Simulation summary

Q: What does DD-RSH-CAM give for a tin dopant on a selenium site (SnSe) (site 2 of 3) in wurtz-stannite Cu2CdSiSe4 (1/16 substitution)?
A: The theoretical max. energy gap near EF is 0.949 eV and the theoretical HOMO-LUMO gap is 0.949 eV.

Q: What does SevenNet-0 (machine-learned potential) give for SrPd2Ga3 (P6/mmm, hexagonal)?
A: The formation enthalpy is -0.66 eV atom⁻¹.

Q: What does DFT-HSE06 give for a lead dopant on a magnesium site (PbMg) in MgPtPdAu (Pmmm, orthorhombic) (1/8 substitution)?
A: The density of states N(E) averaged over approximately EF ± 0.4 eV is 0.329 states/eV per atom.

Q: What does DFT-r2SCAN give for a sodium dopant on a calcium site (NaCa) in Ba2CaTaO6 (C2/m, monoclinic) (1/4 substitution)?
A: The unit cell dimension a is 10.40 Å, the unit cell dimension b is 5.987 Å, the unit-cell parameter c is 6.039 Å, the average distance from the dopant site to its 6 nearest neighbors is 2.304 Å and the volumetric strain based on volume per atom is -0.230 %.

Q: What does optB88-vdW give for Mn substituting for Ni in PdCo2NiGe2 (P3m1) (1 in 6) (remark: doubtful: it includes the strain energy of another functional's geometry)?
A: The energy of substitution is 0.61 eV.

Q: What does r2SCAN+D3(BJ) give for Mg3N2 (R-3c)?
A: The mean atomic volume is 11.8 Å3/atom.

Task: estimate the DFT-PBEsol result for a lead dopant on a bismuth site (PbBi) (site 1 of 2) in CaBi2RuO6 (R3, rhombohedral) (1/6 substitution).
Answer: energy of substitution -0.07 eV

Task: estimate the DFT-r2SCAN result for a titanium dopant on a chromium site (TiCr) in C11b Cr2Al (1/18 substitution).
Answer: unit cell dimension a 2.957 Å, unit-cell parameter c 8.624 Å, average distance from the dopant site to its 4 nearest neighbors 2.449 Å and volumetric strain based on volume per atom 1.764 %

Q: What does PBEsol+DMFT give for a (11-20)-oriented MnPbTeO6 surface (P312, trigonal) (t_film = 5.1 Å) (remark: not the ground state)?
A: The long-time d-shell moment in the paramagnet (maximum over sites) is 2.859 Bohr magnetons and the maximum short-time (τ = 0) d-shell moment is 3.076 Bohr magnetons.

Task: estimate the DFT-r2SCAN result for NbV2Ga3F18 (P-1, triclinic).
Answer: directionally averaged hole effective mass (harmonic mean) 0.773 mₑ

Q: What does SG4 give for Na substituting for Hf in HfTiAsP (P-6m2) (1 in 8) (remark: doubtful: it includes the strain energy of another functional's geometry)?
A: The energy of substitution is 3.17 eV.

Task: estimate the r2SCAN+D3(BJ) result for Re substituting for Ta in Ta2O5 (Cmmm) (1 in 8).
Answer: energy of substitution 5.80 eV